formula; symmetry; method; result; experiment
tetragonal BaSc4Ir3Cu; P4/nmm, tetragonal; r2SCAN meta-GGA; "density 8.36 g/cm³; cohesive energy 5.56 eV/atom; states at Fermi level 0.529 per eV per atom"; -
rhombohedral PbMgF6; R-3, rhombohedral; r2SCAN meta-GGA; "density 5.23 g/cm³; energy above competing phases -34 meV/atom; cohesive energy 3.98 eV/atom"; -
trigonal Nb2S3; P-31m, trigonal; r2SCAN meta-GGA; "density 5.16 g/cm³; energy above competing phases 64 meV/atom; cohesive energy 5.62 eV/atom; states at Fermi level 0.30 per eV per atom"; Nb2S3 (phase not stated): density 6 g/cm³ (x-ray)
tetragonal Na3ReO4(O2); I4/mcm, tetragonal; r2SCAN meta-GGA; "density 4.07 g/cm³; energy above competing phases 234 meV/atom; cohesive energy 4.30 eV/atom"; -